CaAu3P2 (P63/mmc) | r²SCAN+rVV10 | net moment: 0.00 μB/atom